Simulation summary

Q: What does vdW-DF-cx give for a two-dimensional (2D) nanosheet of Pb5S2I6 (C2/m) (1 layer)?
A: The CBM depth below vacuum is 3.65 eV.

Q: What does PBE0@PBE give for a neutral vacant Te site (next to 3 Bi and 3 Sb) in a sheet of BiSbTe3 (20-atom cell) (remark: doubtful)?
A: The ionization potential is 5.15 eV.

Task: estimate the DFT-r2SCAN result for a (100)-cut slab of VRhAs (about 12 Å thick, with Bi for the outermost As).
Answer: total magnetic moment per atom 0.37 Bohr magnetons per atom

Q: What does MACE-MPA-0 (machine-learned potential) give for the (110) facet of NbFe4Pt5 (P4/mmm) (7.7 Å film)?
A: The γ_surf is 2.05 J/m².

Task: estimate the SCAN+rVV10 result for neutral antisite Mo on the Ta sublattice in TaWMo5 (I4mm) (35-atom cell).
Answer: density of states within about 0.4 eV of the Fermi energy 0.479 states/eV per atom

Task: estimate the DFT-HSE06 result for Ba8Au2P2TeSeS2 (Pm).
Answer: enthalpy of formation -1.55 eV per atom

Q: What does DFT (LDA) give for SrAgIn2 (R-3m) (remark: doubtful: it includes the strain energy of another functional's geometry)?
A: The enthalpy of formation is -0.31 eV per atom.

Task: estimate the DFT-r2SCAN result for Ca2ZnGa6 (C2/m).
Answer: density of states within about 0.4 eV of the Fermi energy 0.305 states/eV per atom